r²SCAN+rVV10 predicts that a sheet of indium gallium sulfide (InGaS₂) in #164 (1-layer) has a calculated smallest direct gap of 2.568 eV.

DFT (PBE) predicts that a (11-20) film of Co-Pd compound CoPd (thickness ≈ 8 Å, Cu substituted for the outermost Pd) has a net spin moment of 1.0 μB/atom.